DFT results

rev-vdW-DF2//r2SCAN+rVV10 predicts that initially bare α-Al2O3(1-102), after replacing 8.2 O per nm² by S (1.22 nm² cell) (remark: a rebuilt layer, which a real surface needn't reach) has a shift of the vacuum level from the unmodified surface (against the potential deep in the slab) of 1.99 eV.

RPBE//r2SCAN+rVV10 predicts that Si(110), with one H on each top Si atom, after replacing 4.8 H per nm² by I (1.25 nm² cell) (remark: r2SCAN+rVV10 missed its lab check on level shifts) has a shift of the vacuum level from the unmodified surface (against the potential deep in the slab) of 0.46 eV.

r2SCAN+rVV10 predicts that rutile SnO2(110), initially bare, after 3.1 H per nm² were adsorbed (1.29 nm^2 surface supercell) (remark: a rebuilt layer, which a real surface needn't reach; electrons probably enter the slab's conduction band, so it's sensitive to the cell and method; sensitive to the slab's thickness) has a shift of the vacuum level from the unmodified surface (against the potential deep in the slab) of -1.79 eV.

RPBE//r2SCAN+rVV10 predicts that a restructured amorphous Si3N4 surface with F and NH, at a HF coverage of 3.4 nm⁻² (1.16 nm^2 surface supercell) (remark: a rebuilt layer, which a real surface needn't reach; one patch of a glass that a learned potential made) has a shift of the vacuum level from the unmodified surface (against the potential deep in the slab) of -0.37 eV.

RPBE//r2SCAN+rVV10 predicts that initially bare hexagonal La2O3(0001) after adsorption of 11.6 HF per nm² (1.20 nm^2 surface supercell) (remark: a rebuilt layer, which a real surface needn't reach) has a shift of the vacuum level from the unmodified surface (against the potential deep in the slab) of -0.26 eV.

r2SCAN+rVV10 gives S-covered Ge(100) at 3.1 S atoms/nm², starting from the clean p(2×2) buckled-dimer surface (1.28 nm^2 surface supercell) (remark: a rebuilt layer, which a real surface needn't reach; this method missed its lab check on level shifts) a shift of the vacuum level from the unmodified surface (against the potential deep in the slab) of 0.89 eV.

RPBE//r2SCAN+rVV10 predicts that H-terminated 4H-SiC(000-1) (one H per top C atom) after adsorption of 6.1 HF per nm² (0.98 nm^2 surface supercell) (remark: a rebuilt layer, which a real surface needn't reach; on the hexagonally stacked one of this polytype's two terraces; r2SCAN+rVV10 missed its lab check on level shifts) has a shift of the vacuum level from the unmodified surface (against the potential deep in the slab) of 1.43 eV.

HSE06//r2SCAN+rVV10 gives initially bare tetragonal SrTiO3(001), TiO2-ended, after replacing 9.9 O per nm² by S (1.21 nm^2 surface supercell) (remark: a rebuilt layer, which a real surface needn't reach) a shift of the vacuum level from the unmodified surface (against the potential deep in the slab) of 0.95 eV.